ScInSi2O7 (C2); MACE-MPA-0 (machine-learned potential); formation energy: -2.86 eV/atom
niobium oxide arsenate (P4/n); PET-OMat-S (machine-learned potential); volume: 13.4 Å³/atom